Compound	Case	Functional	Remark	Stable charge with the Fermi level at the VBM of monolayer WSe2 [e]	Stable charge with the Fermi level at the CBM of monolayer WSe2 [e]
Se vacancy with added 2 F near the interface of amorphous HfO2 on monolayer WSe2	1.6 Å from interface 1, on the WSe₂ monolayer side	HSE06+D3(BJ)	one site in one model; shallow levels aren't counted	0.00	-2